Formula; Symmetry; Case; Method; Remark; Result
β-silicon nitride; P63/m, No. 176; P(N) defect, 6h N site, charge +1, 1 unpaired electron, no free-carrier scattering, 1e20 defects/cm³; HSE06 (partly with r²SCAN force constants) + T-matrix and Boltzmann transport; "the same calculation in r2SCAN missed its lab check on dopants that give free carriers; leaves out scattering by the defect's spin or reorientation; this method makes the pure crystal's conductivity far too high"; "mean phonon-defect scattering rate τ⁻¹ at 2 THz from the mass perturbation VM alone 0.051 ns⁻¹; mean phonon-defect scattering rate τ⁻¹ at 3 THz from the mass perturbation VM alone 0.46 ns⁻¹; mean phonon-defect scattering rate τ⁻¹ at 4 THz from the mass perturbation VM alone 1.2 ns⁻¹; mean phonon-defect scattering rate τ⁻¹ at 6 THz from the mass perturbation VM alone 25 ns⁻¹; mean phonon-defect scattering rate τ⁻¹ at 8 THz from the mass perturbation VM alone 36 ns⁻¹; mean phonon-defect scattering rate τ⁻¹ at 12 THz from the mass perturbation VM alone 29 ns⁻¹"
gallium phosphide; -; As(Ga) defect, neutral, 1e20 defects/cm³; r²SCAN + T-matrix and Boltzmann transport; this method missed its lab check; "mean phonon-defect scattering rate τ⁻¹ at 0.5 THz from the mass perturbation VM alone 5.1e-05 ns⁻¹; mean phonon-defect scattering rate τ⁻¹ at 1 THz from the mass perturbation VM alone 0.00094 ns⁻¹; mean phonon-defect scattering rate τ⁻¹ at 1.5 THz from the mass perturbation VM alone 0.0061 ns⁻¹; mean phonon-defect scattering rate τ⁻¹ at 2 THz from the mass perturbation VM alone 0.031 ns⁻¹; mean phonon-defect scattering rate τ⁻¹ at 3 THz from the mass perturbation VM alone 0.54 ns⁻¹"
beta-gallium oxide; C2/m, No. 12; Fe(Ga) defect, octahedral Ga site, neutral, 5 unpaired electrons, 1e20 defects/cm³; HSE06 (partly with r²SCAN force constants) + T-matrix and Boltzmann transport; "the same calculation in r2SCAN missed its lab check; leaves out scattering by the defect's spin or reorientation; the change in the bonds probably reaches beyond the atoms calculated; the longest shear waves are probably too slow"; mean phonon-defect scattering rate τ⁻¹ at 1 THz from the mass perturbation VM alone 0.0031 ns⁻¹
gallium arsenide; -; Pd(Ga) defect, charge -1, no free-carrier scattering, 1e20 defects/cm³; HSE06 (partly with r²SCAN force constants) + T-matrix and Boltzmann transport; "the same calculation in r2SCAN missed its lab check on dopants that give free carriers; rough, as its electronic state depends on the k-points; rough, as an atom is too loosely held to be harmonic; the force constants are rough"; "mean phonon-defect scattering rate τ⁻¹ at 0.5 THz from the mass perturbation VM alone 0.0030 ns⁻¹; mean phonon-defect scattering rate τ⁻¹ at 1 THz from the mass perturbation VM alone 0.064 ns⁻¹; mean phonon-defect scattering rate τ⁻¹ at 1.5 THz from the mass perturbation VM alone 0.61 ns⁻¹; mean phonon-defect scattering rate τ⁻¹ at 2 THz from the mass perturbation VM alone 6.4 ns⁻¹; mean phonon-defect scattering rate τ⁻¹ at 3 THz from the mass perturbation VM alone 7.1 ns⁻¹; mean phonon-defect scattering rate τ⁻¹ at 4 THz from the mass perturbation VM alone 1.3 ns⁻¹"